DFT results

## C10H15N3OS in P-1
r²SCAN+rVV10 results
bulk elastic modulus: 12 GPa

## Na2Cu(C5O5)2·6H2O in P-1
r²SCAN+rVV10 results
electron occupation of the 3d subshell per copper atom: 9.2
DOS-weighted average of E − E_VBM over occupied Cu 3d states: -2.20 eV
electron occupation of the 1s subshell per hydrogen atom: 0.4
DOS-weighted average of E − E_VBM over occupied H 1s states: -7.82 eV
electron occupation of the 2p subshell per carbon atom: 2.2
DOS-weighted average of E − E_VBM over occupied C 2p states: -6.57 eV